{"compound": "Sn2CsF5", "space_group": "I4/mmm, no. 139", "system": "on the lattice of CsPb2F5", "method": "r²SCAN", "avg. NN distance rNN [Å]": 2.396, "average Sn-site bond length (5 nearest neighbors) [Å]": 2.354}
{"compound": "CuCdOS", "space_group": "P4/nmm, no. 129", "system": "+1.5% biaxial strain in the (100) plane, other dimensions held", "method": "r²SCAN", "avg. NN distance rNN [Å]": 2.309, "minimum distance from Cu to its nearest neighbors [Å]": 1.934, "longest center-to-vertex distance in the Cu coordination polyhedron [Å]": 1.952}
{"compound": "AgBaN2", "space_group": "P4/mmm, no. 123", "system": "on the lattice of BaAgO2", "method": "r²SCAN", "avg. NN distance rNN [Å]": 2.306, "average N-site bond length (2 nearest neighbors) [Å]": 2.136}
{"compound": "Mo3Nb5", "space_group": "Cmmm, no. 65", "system": "on the lattice of V5Mo3", "method": "r²SCAN", "avg. NN distance rNN [Å]": 2.593, "average Nb-site bond length (8 nearest neighbors) [Å]": 2.639}
{"compound": "InBa3N3", "space_group": "P63/m, no. 176", "system": "on the lattice of Ba3GaN3", "method": "r²SCAN", "avg. NN distance rNN [Å]": 2.368, "average In-site bond length (3 nearest neighbors) [Å]": 2.105}
{"compound": "InHf5", "space_group": "P4/mmm, no. 123", "system": "on the lattice of Nb5In", "method": "r²SCAN", "avg. NN distance rNN [Å]": 2.882, "average Hf-site bond length (14 nearest neighbors) [Å]": 3.082}
{"compound": "RbHS", "space_group": "P21/m, no. 11", "system": "+1.5% biaxial strain in the (010) plane, other dimensions held", "method": "r²SCAN", "avg. NN distance rNN [Å]": 1.929, "minimum distance from S to its nearest neighbors [Å]": 1.345, "longest center-to-vertex distance in the S coordination polyhedron [Å]": 1.345}
{"compound": "WVSi2C4", "space_group": "P3m1, no. 156", "system": "on the lattice of NbWSi2C4", "method": "r²SCAN", "avg. NN distance rNN [Å]": 1.944, "average V-site bond length (4 nearest neighbors) [Å]": 1.979}